Formula	Symmetry	Method	Formation energy [eV/atom]
Ir₅Hf₂Si₃	No. 36	r2SCAN	-0.9
V₅C₂	No. 15	r2SCAN	-0.4
Mg₂AgRbF₆	No. 123	r2SCAN	-3.1
In₂Zn₂Ag	No. 15	r2SCAN	0.0
Fe2Ti2O7	C2/m	r2SCAN+U	-2.5
GaAgPtPd	No. 99	r2SCAN	-0.4
ReAc₆O₁₂	No. 148	r2SCAN	-3.3
C₁₃H₁₂F₃NO₂	No. 4	r2SCAN+rVV10	-0.4
Ga₂Zn₆Sr	No. 123	r2SCAN	-0.2
Y2PdGa12	P4/nbm	r2SCAN	-0.4
Ir₂Ho₅	No. 15	r2SCAN	-0.8
Ni₁₃Sc₄C₄	No. 65	r2SCAN	-0.3